At the r2SCAN+rVV10 level, the HfZr₂Ge₂(201) surface in P4/mbm shows a surface energy of 2.10 J/m2.
At the PBEsol level, the Ba₁₁Sr₄PdO₁₆(310) surface in I4/mmm (remark: perhaps lowered by a distortion) shows a surface energy of 0.44 J/m2.
At the r2SCAN level, the (331) surface of Ta2VOs in Fm-3m shows a surface energy of 3.02 J/m2.
According to r2SCAN, the (20-1) surface of Cu2ZnGeTe3S in Cm has a surface energy of 0.40 J/m2.
At the r2SCAN level, the (10-10) surface of PrPdPb in P-62m shows a surface energy of 0.99 J/m2.
According to r2SCAN, the Sr₂Sc₂Ge₂O(001) surface in I4/mmm has a surface energy of 0.39 J/m2.
At the r2SCAN level, the Hf₂InB(0001) surface in P6₃/mmc shows a surface energy of 1.60 J/m2.
According to r2SCAN, a (010)-oriented surface of K₂(H₃PO₄)(SeO₄) in Pc (remark: perhaps lowered by a distortion) has a surface energy of 0.55 J/m2.
At the r2SCAN+rVV10 level, the (211) surface of Sr4SiAs4 in P-43n (remark: may be polar) shows a surface energy of 1.06 J/m2.
According to r2SCAN+rVV10, the (101) surface of SbBr3 in Pnma has a surface energy of 0.14 J/m2.
According to r2SCAN, the monoclinic SrCrO₄(010) surface (spin-restricted) has a surface energy of 0.38 J/m2.
According to r2SCAN, the Cu₃Si(10-10) surface in P6₃/mmc has a surface energy of 1.14 J/m2.
At the r2SCAN level, the HfSe(11-22) surface in P-6m2 shows a surface energy of 1.55 J/m2.
According to r2SCAN, the Sc₂PdAl(331) surface in Fm-3m has a surface energy of 1.34 J/m2.
According to r2SCAN, the Sc₇In₈AlSe₁₆(100) surface in C2/m has a surface energy of 0.34 J/m2.
At the r2SCAN level, the Gd₂₄Ga₇AlO₄₈(111) surface in Cm (remark: may be polar) shows a surface energy of 1.33 J/m2.
According to r2SCAN+rVV10, the Pb₅Bi₄(100) surface in C2/m (remark: perhaps lowered by a distortion) has a surface energy of 0.43 J/m2.
At the r2SCAN level, the Ti₃Mo₃B₄(102) surface in Amm2 shows a surface energy of 3.31 J/m2.
According to r2SCAN, the (110) surface of Nb12InSn3 in Pmmm has a surface energy of 2.10 J/m2.
According to r2SCAN, the La₂MoO₆(103) surface in I-42m has a surface energy of 0.60 J/m2.
At the r2SCAN+rVV10 level, the ordered HgTe₀.₅S₀.₅(31-1) surface in Cm shows a surface energy of 0.31 J/m2.
At the r2SCAN level, the (101) surface of VNiGe in Pnma shows a surface energy of 2.00 J/m2.
At the r2SCAN level, the HfSn₂(10-11) surface in P6₂22 shows a surface energy of 1.11 J/m2.
According to r2SCAN, the Fe₂Al₃Si(103) surface in P4mm has a surface energy of 1.89 J/m2.